| Formula | Space group | Functional | Result |
|---|---|---|---|
| monoclinic Li3PaSe4 | P2/c | r²SCAN | C11 56.7 GPa; C12 21.4 GPa; C13 22.1 GPa; C22 57.7 GPa; C23 20.6 GPa; C33 70.8 GPa |
| hexagonal Sc2Ni3Si | P6_3/mmc | r²SCAN | number of electrons in occupied 3d states per Sc atom 1.9; E_F-referenced center of mass of the occupied Sc 3d partial DOS -2.35 eV; number of electrons in occupied 3d states per Ni atom 8.8; E_F-referenced center of mass of the occupied Ni 3d partial DOS -2.29 eV; number of electrons in occupied 3p states per Si atom 3.4; E_F-referenced center of mass of the occupied Si 3p partial DOS -3.83 eV |
| Ba2Sr3InAl5 | P-6m2 | r²SCAN | Fermi-level DOS projected onto Ba 5d orbitals (per eV per Ba atom) 0.64; Fermi-level DOS projected onto Sr 4d orbitals (per eV per Sr atom) 0.54; Fermi-level DOS projected onto In 5s orbitals (per eV per In atom) 0.011; Fermi-level DOS projected onto In 5p orbitals (per eV per In atom) 1.75; Fermi-level DOS projected onto Al 3p orbitals (per eV per Al atom) 0.38 |
| orthorhombic Pd6GaAl | Cmmm | r²SCAN | ω_p 4.49 eV; rms Fermi velocity ⟨v_F²⟩^(1/2) 5.30 ×10⁵ m/s; λ × ρ_0 13.8 ×10⁻¹⁶ Ω m²; plasma frequency along the direction where it is lowest 4.24 eV; maximum Drude plasma frequency 4.65 eV; resistivity–mean free path product along the best axis 12.3 ×10⁻¹⁶ Ω m² |